Simulation summary

Crystal  Space group  Case  Method  Remark  Surface energy σ [J/m2]  observed
InGaO3  R-3  (0001) slab, 9.4 Å thin film  DFT-PBEsol  -  1.2  -
thorium oxyselenide  P4/nmm  (100) slab, 10.0 Å thin film  DFT (LDA)  doubtful: it includes the strain energy of another functional's geometry  1.3  -
silver  R-3m  (10-11) slab, 4.9 Å thin film  DFT (r2SCAN)  -  0.9  Ag (Fm-3m): mean surface energy 1.13 J/m² (solid-vapor interface)
CsCl-type PdIn  -  (110) slab, 13.8 Å thin film  SevenNet-l3i5 (machine-learned potential)  -  0.5  -
Zr2Ni  I4/mcm  (101) slab, 10.0 Å thin film  PET-OMat-S (machine-learned potential)  -  1.6  -
Sc2TaNbO8  Cmmm  (010) surface, 10.4 Å film  DFT-PBEsol  doubtful: it includes the strain energy of another functional's geometry  0.6  -
In2GaAlSb4  P3m1  (11-20) slab, 6.7 Å thin film  MACE-MPA-0 (machine-learned potential)  -  0.4  -
V4GaS8  F-43m  (001) surface, 9.6 Å film  CHGNet 0.3.0 (machine-learned potential)  -  0.2  -
Heusler NbRu2Al  -  (110) slab, 4.3 Å thin film  vdW-DF-cx  doubtful: it includes the strain energy of another functional's geometry  2.9  -
CrTiHfN3  Imm2  (010) slab, 4.3 Å thin film  DFT (r2SCAN)  -  1.3  -
Al5P3N2  R3m  (11-20) slab, 3.6 Å thin film  DFT-PBE  -  0.3  -
orthorhombic tungsten diphosphide  -  (010) slab, 11.1 Å thin film  DFT-PBE  -  1.4  -